First-principles data

aluminum impurity at the CSL Σ9 (221)[1-10] symmetric tilt boundary in fcc copper, on the most open Cu site of the GB, 1 solute/0.77 nm² / DFT (r2SCAN) (remark: this method missed its lab check) / impurity segregation energy with respect to the substitutional position in bulk Cu (negative = attractive) 0.04 eV